* bixbyite In2O3 [Ia-3], pair made of an indium monovacancy and hafnium on the indium site, charge -1, spin 1/2, on the In site with 6 O at a mean 2.18 Å and the In site with 6 O at a mean 2.19 Å, about C1 symmetry, nucleus: In with 6 O at 2.10 to 2.27 Å, 2.22 Å from the atom with the most spin: PBEsol on HSE06 geometries (remark: this charge is never the stable one; the isotropic part lacks core polarization) isotropic ¹¹⁵In hyperfine coupling a -88.8 MHz, axial ¹¹⁵In hyperfine coupling b (A∥ = a + 2b) -2.32 MHz